Within DFT (r2SCAN), GaN (wurtzite), Mg content 6.25% and W content 2.08% of cation sites (zero pressure, single Ga₄₄Mg₃WN₄₈ SQS realization, uniform (no nucleation or domain walls) switching through the layered hexagonal structure) (remark: not checked against measurements) is found to have a switching barrier of 419.9 meV per formula unit, an energy of the reversed state relative to the start, with the dopants left in place of -3.0 meV per formula unit and a spontaneous polarization (half the charge switched along c) of 131.8 μC/cm².

polar orthorhombic (Pca21) HfO2 with Sc on 6.25% of the cation sites and compensating vacancies on 1.56% of the O sites ((111) film at +3% biaxial strain, one quasi-random Hf30Sc2O63 cell, uniform polarization reversal with the polar and spacer layers swapping roles) was studied in DFT-PBEsol (remark: not checked against measurements), where its switching barrier equals 51.2 meV per formula unit, its energy of the reversed state relative to the start, with the dopants left in place equals 0.1 meV per formula unit and its spontaneous polarization (half the charge switched along c) equals 39.8 μC/cm².

cation-deficient wurtzite AlN with 2.08% of cation sites vacant to compensate Hf on 6.25% of cation sites (film orientation (0001), +1% biaxial strain, single quasi-random Al₄₄Hf₃N₄₈ supercell, lowest unconstrained path located for switching 48 formula units) was studied in HSE06 on r2SCAN+rVV10 geometries (remark: not checked against measurements), where its switching barrier equals 74.5 meV per formula unit.

wurtzite GaN with Mg on 8.33% of the cation sites and Hf on 8.33% of the cation sites ((0001) film at 0% biaxial strain, one quasi-random Ga40Mg4Hf4N48 cell, uniform polarization reversal through the layered hexagonal structure) was studied in HSE06 on r2SCAN+rVV10 geometries (remark: not checked against measurements), where its switching barrier equals 443.1 meV per formula unit.

Within HSE06 on r2SCAN+rVV10 geometries, polar orthorhombic (Pca21) ZrO2 with Zn on 3.12% of the cation sites and compensating vacancies on 1.56% of the O sites ((001) film at -2% biaxial strain, one quasi-random Zr31ZnO63 cell, uniform polarization reversal with the polar and spacer layers swapping roles) (remark: not checked against measurements) is found to have a switching barrier of 44.9 meV per formula unit.

polar orthorhombic (Pca21) HfO₂ with Ho on 12.5% of the cation sites and compensating vacancies on 3.12% of the O sites (no applied stress, one quasirandom Hf₂₈Ho₄O₆₂ supercell, lowest-energy route found for polarity inversion of 32 f.u., path unconstrained) was studied in r2SCAN+rVV10 (remark: not checked against measurements; its saddle is one of uniform reversal), where its switching barrier equals 36.7 meV per formula unit.

GaN (wurtzite), Mg content 8.33% and Zr content 8.33% of cation sites (film orientation (0001), +2% biaxial strain, single quasi-random Ga₄₀Mg₄Zr₄N₄₈ supercell, lowest unconstrained path located for switching 48 formula units) was studied in HSE06 on r2SCAN+rVV10 geometries (remark: not checked against measurements), where its switching barrier equals 87.0 meV per formula unit.

wurtzite ZnO with Na on 4.17% of the cation sites and Ga on 4.17% of the cation sites (stress-free, one quasi-random Zn44Na2Ga2O48 cell, uniform polarization reversal through the layered hexagonal structure) was studied in HSE06 on r2SCAN+rVV10 geometries (remark: not checked against measurements), where its switching barrier equals 120.5 meV per formula unit.

Within r2SCAN+rVV10, zinc-doped wurtzite BeO (4.17% of cation sites) (no applied stress, one quasirandom Be₄₆Zn₂O₄₈ supercell, lowest-energy route found for polarity inversion of 48 f.u., path unconstrained) (remark: not checked against measurements) is found to have a switching barrier of 56.9 meV per formula unit.

Within r2SCAN+rVV10, AlN (wurtzite), In content 16.7% and Y content 16.7% of cation sites (no applied stress, one quasirandom Al₃₂In₈Y₈N₄₈ supercell, lowest-energy route found for polarity inversion of 48 f.u., path unconstrained) (remark: not checked against measurements) is found to have a switching barrier of 67.1 meV per formula unit.

polar orthorhombic (Pca21) Hf0.5Zr0.5O2 with Be on 3.12% of the cation sites and compensating vacancies on 1.56% of the O sites ((111) film at 0% biaxial strain, one quasi-random Zr16Hf15BeO63 cell, lowest unconstrained path found for polarization reversal in 32 formula units) was studied in HSE06 on r2SCAN+rVV10 geometries (remark: not checked against measurements), where its switching barrier equals 30.9 meV per formula unit.

Within HSE06 on r2SCAN+rVV10 geometries, wurtzite AlN with Mg on 37.5% of the cation sites and W on 12.5% of the cation sites (stress-free, one quasi-random Al24Mg18W6N48 cell, lowest unconstrained path found for polarization reversal in 48 formula units) (remark: not checked against measurements; a structure has almost no gap, so the k-mesh may be too coarse) is found to have a switching barrier of 41.8 meV per formula unit.

ZrO₂ (polar orthorhombic, No. 29) doped with Y and W on 6.25% and 3.12% of the cation sites respectively (0 GPa, one Zr₂₉Y₂WO₆₄ quasirandom supercell, spatially uniform +P to −P switching, tetragonal pathway) was studied in HSE06 on r2SCAN+rVV10 geometries (remark: not checked against measurements), where its switching barrier equals 27.9 meV per formula unit.

Within DFT-PBEsol, polar orthorhombic (Pca21) Hf₀.₅Zr₀.₅O₂ with Ba on 6.25% of the cation sites and compensating vacancies on 3.12% of the O sites (film orientation (111), -2% biaxial strain, single quasi-random Hf₁₅Zr₁₅Ba₂O₆₂ supercell, lowest unconstrained path located for switching 32 formula units) (remark: not checked against measurements; the path passes a structure below both polar states) is found to have a switching barrier of 14.5 meV per formula unit.

wurtzite AlN with Mg on 8.33% of the cation sites and Hf on 8.33% of the cation sites ((0001) film at +2% biaxial strain, one quasi-random Al40Mg4Hf4N48 cell, lowest unconstrained path found for polarization reversal in 48 formula units) was studied in DFT (r2SCAN) (remark: not checked against measurements), where its switching barrier equals 68.7 meV per formula unit.

AlN (wurtzite), Ca content 8.33% and Ti content 8.33% of cation sites (film orientation (0001), -3% biaxial strain, single quasi-random Al₄₀Ca₄Ti₄N₄₈ supercell, lowest unconstrained path located for switching 48 formula units) was studied in DFT-PBEsol (remark: not checked against measurements), where its switching barrier equals 86.6 meV per formula unit.

Within r2SCAN+rVV10, cation-deficient wurtzite AlN with 2.08% of cation sites vacant to compensate Zr on 6.25% of cation sites (film orientation (0001), +1% biaxial strain, single quasi-random Al₄₄Zr₃N₄₈ supercell, lowest unconstrained path located for switching 48 formula units) (remark: not checked against measurements) is found to have a switching barrier of 75.3 meV per formula unit.

wurtzite AlN with Sr on 12.5% of the cation sites and Ge on 12.5% of the cation sites (stress-free, one quasi-random Al36Sr6Ge6N48 cell, lowest unconstrained path found for polarization reversal in 48 formula units) was studied in DFT-PBEsol (remark: not checked against measurements), where its switching barrier equals 65.0 meV per formula unit.

Within HSE06 on r2SCAN+rVV10 geometries, polar orthorhombic (Pca21) ZrO₂ with Tm on 6.25% of the cation sites and compensating vacancies on 1.56% of the O sites (no applied stress, one quasirandom Zr₃₀Tm₂O₆₃ supercell, single-domain homogeneous reversal, Pbcm-mediated, O crossing from one side of the cation planes to the other) (remark: not checked against measurements) is found to have a switching barrier of 166.3 meV per formula unit.

Within DFT (r2SCAN), polar orthorhombic (Pca21) HfO2 with Al on 12.5% of the cation sites and Mo on 6.25% of the cation sites (stress-free, one quasi-random Hf26Al4Mo2O64 cell, uniform polarization reversal with oxygen crossing the cation planes, through Pbcm) (remark: not checked against measurements) is found to have a switching barrier of 193.4 meV per formula unit, an energy of the reversed state relative to the start, with the dopants left in place of 5.3 meV per formula unit and a spontaneous polarization (half the charge switched along c) of 85.1 μC/cm².

polar orthorhombic (Pca21) HfO₂ with Gd on 6.25% of the cation sites and compensating vacancies on 1.56% of the O sites (Hf₃₀Gd₂O₆₃ SQS (one configuration), (001) film strained biaxially by -2%, collective polarization reversal, o-t-o path) was studied in HSE06 on r2SCAN+rVV10 geometries (remark: not checked against measurements), where its switching barrier equals 57.8 meV per formula unit.

Within HSE06 on r2SCAN+rVV10 geometries, wurtzite GaN with Mg on 16.7% of the cation sites and Zr on 16.7% of the cation sites ((0001) film at 0% biaxial strain, one quasi-random Ga32Mg8Zr8N48 cell, uniform polarization reversal through the layered hexagonal structure) (remark: not checked against measurements) is found to have a switching barrier of 337.0 meV per formula unit.

wurtzite AlN with Ga on 8.33% of the cation sites and Lu on 8.33% of the cation sites (stress-free, one quasi-random Al40Ga4Lu4N48 cell, uniform polarization reversal through the layered hexagonal structure) was studied in DFT (r2SCAN) (remark: not checked against measurements), where its switching barrier equals 245.2 meV per formula unit, its energy of the reversed state relative to the start, with the dopants left in place equals 2.0 meV per formula unit and its spontaneous polarization (half the charge switched along c) equals 129.0 μC/cm².

Within DFT-PBEsol, wurtzite ZnO with Na on 8.33% of the cation sites and Y on 8.33% of the cation sites (stress-free, one quasi-random Zn40Na4Y4O48 cell, lowest unconstrained path found for polarization reversal in 48 formula units) (remark: not checked against measurements) is found to have a switching barrier of 43.4 meV per formula unit.